| compound | space group | system | theory | formation energy [eV] |
|---|---|---|---|---|
| AgAl₆CoCu₂ | #156 | neutral cobalt-on-copper antisite defect (Co_Cu) (next to 8 Al and 3 Co), pure-element reservoirs, 30-atom supercell | SevenNet-l3i5 (machine-learned potential) | -1.10 |